Computed values

With r2SCAN ΔSCF on r2SCAN+rVV10 geometries, we obtain for a surface Zr atom (bonded to 7 O, and to O of the adsorbate; 1.5 Å below the adsorbate-free surface's top heavy atom) beside intact adsorbed O3 on clean (1̄11)-oriented monoclinic ZrO₂ surface (θ = 0.75 nm⁻²) (remark: its lab check passed, but had no case like this; its calibration, in a metal, may not carry over; less sure for a transition metal in a compound) a core-level Zr 3d5/2 binding energy (from the vacuum level of the adsorbate-free surface, calibrated to one measured line) of 186.75 eV.